First-principles data

| Compound | Space group | Functional | Result | experimental value |
|---|---|---|---|---|
| Zr2CeN4 | R-3m | DFT-r2SCAN | static ε_r 36.1 | - |
| chalcostibite CuSbS2 | Pnma | r2SCAN+D4 | m*_DOS,e 2.56 m0; minimum energy separation to the next conduction band for states near the CBM 0.00 eV; effective electron mass m_n* in the direction of lowest mass 0.40 m0; electron effective mass in the heaviest direction 1.13 m0; CB to CB+1 separation ΔE at the CBM k-point 0.00 eV; hole density-of-states effective mass 3.18 m0 | - |
| LiLa3Bi5 | P63/mcm | DFT (LDA) | density 9.60 g/cc; DOS(E_F) 0.62 per eV per atom | - |
| Pb3CaI8 | R-3m | r2SCAN+rVV10 | density 5.54 g/cc; energy above the convex hull of competing phases 1 meV atom⁻¹; energy of cohesion 2.94 eV atom⁻¹ | - |
| In2TeSe2 | R3m | DFT-HSE06 | calculated direct gap E_g^dir 1.63 eV | - |
| Be2Ni3Si2 | R-3m | DFT-r2SCAN | ρ_ph(300 K) along the best-conducting direction (r2SCAN) 6.93 μΩ·cm; ρ_max/ρ_min over crystal directions in r2SCAN 1.08; r2SCAN electron-phonon resistivity at 77 K in the Ziman approximation 0.59 μΩ·cm; phonon-limited temperature coefficient of resistivity α (300 K) 0.43 % per K; r2SCAN Drude scattering time τ at 300 K 21.5 fs; r2SCAN plasma frequency 5.59 eV | - |
| IrAc3 | P-3m1 | r2SCAN, from the Fermi surface | mean plasma frequency 2.67 eV | - |
| Al9Ni2Ba | P6/mmm | DFT-r2SCAN | magnetic moment per atom 0.00 Bohr magnetons per atom | - |
| BiI3 (bismuth triiodide) | Imm2 | r2SCAN+rVV10 | magnetic moment per atom 0.00 Bohr magnetons per atom | - |
| Pd15P2 | R-3 | DFT-r2SCAN | ΔE_f -0.27 eV atom⁻¹ | - |
| AlAsO4 (aluminum arsenate) | Cmmm | DFT-PBE | calculated electronic band gap 1.25 eV | - |
| KHCl2 | I4/mcm | DFT-HSE06 | calculated electronic band gap 7.01 eV | - |
| Fe2N (diiron nitride) | P-3m1 | DFT-r2SCAN | ΔE_f -0.02 eV atom⁻¹ | Fe2N (phase not stated): formation enthalpy -3.762 kJ/mol (298 K) |
| Zn7Au2S8 | F-43m | DFT-r2SCAN | density 5.35 g/cc; energy of cohesion 3.02 eV atom⁻¹ | - |
| BeNa24Te7F12 | P3m1 | r2SCAN, at 300 K with vibrations | mean atomic volume at T = 300 K (r²SCAN, lattice vibrations included) 19.57 Å³ per atom | - |
| MoH2 (molybdenum dihydride) | P63mc | DFT-r2SCAN | calculated electronic band gap 0.00 eV | - |